YNiC2 (Amm2); DFT (PBEsol); compression modulus 172 GPa
NdAgZn2 (Pnma, No. 62); r2SCAN meta-GGA; compression modulus 74 GPa
Ta7W (R-3m); r2SCAN+rVV10; compression modulus 217 GPa
SrCa2O3 (P-3m1, No. 164); r2SCAN meta-GGA; compression modulus 108 GPa
TaSBr (F-43m, No. 216); r2SCAN meta-GGA; compression modulus 51 GPa
Bi12WO20 (I23, No. 197); r2SCAN meta-GGA; compression modulus 45 GPa
Zn4TeS3 (Pmn21, No. 31); r2SCAN+rVV10; compression modulus 72 GPa
Y3FeO6 (Cmc21, No. 36); r2SCAN+U; compression modulus 148 GPa